DFT results

compound  space group  method  result
Hf4FeGa3  Pmm2  DFT-r2SCAN  mean Hf Bader volume 15.9 Å³; mean Fe Bader volume 19.1 Å³; mean Ga Bader volume 20.5 Å³
Sc3Mn3Ge2Si  P-62m  DFT-r2SCAN  bulk resistivity times mean free path along the axis where the product is largest 122 ×10⁻¹⁶ Ω m²
AuPd<sub>6</sub>Ge  P4/mmm  DFT-r2SCAN  average Bader charge of Pd -0.06 e; average Bader charge of Au -0.19 e; average Bader charge of Ge 0.52 e
GaIrNb<sub>14</sub>  Cmmm  DFT-r2SCAN  Nb 4d orbital occupancy per atom 4.2; occupied Nb 4d band center relative to the Fermi level -1.82 eV; Ir 5d orbital occupancy per atom 7.8; occupied Ir 5d band center relative to the Fermi level -3.59 eV; Ga 4s orbital occupancy per atom 1.1; occupied Ga 4s band center relative to the Fermi level -7.17 eV